Simulation summary

MoSeTe in P6₃mc, hexagonal, +1% equibiaxial strain in (0001) | rev-vdW-DF2 | calculated bandgap 0.58 eV
LaAuCdCu in F-43m, at 6 GPa | GGA-PBEsol | unit-cell edge length a 6.817 angstrom | mass per unit volume 10.73 g/cc | mean distance to the closest neighbouring atom 2.952 angstrom | d_min(Cd–first shell) 2.952 angstrom | longest center-to-vertex distance in the Cd coordination polyhedron 2.952 angstrom | relative change in volume ΔV/V0 -5.964 %